DFT results

Q: What does EAM (force field) give for FeNiPdPt (space group Pmmm) (uniaxial strain ε = +1% along [010])?
A: The strain energy is 0.371 meV atom⁻¹ and the σ (uniaxial, tension positive) is 0.908 GPa.

Task: estimate the GGA-PBE result for Ba2BiTaO6 (space group P4/mmm) (at 7.5 GPa).
Answer: average volume per atom 15.6 Å^3/atom

Q: What does r²SCAN give for Na3SbFe2O6 (space group C2/m)?
A: The magnetization M is 0.00 μB/atom.

Task: estimate the PET-MAD-S 1.6 (machine-learned potential) result for IrNi3Si8 (space group R-3m) ((0001)-plane biaxial strain: -1.2%).
Answer: strain energy 3.446 meV atom⁻¹ and average in-plane stress (tensile positive) -3.562 GPa